First-principles data

Task: estimate the DFT-r2SCAN result for K2NaAgF6 (Fm-3m).
Answer: electric field gradient Vzz at K 0.00 ×10²¹ V/m², electric field gradient Vzz at Na 0.00 ×10²¹ V/m², electric field gradient Vzz at Ag 0.00 ×10²¹ V/m², electric field gradient Vzz at F 12.7 ×10²¹ V/m² and fluorine electric field gradient (EFG) asymmetry parameter 0.00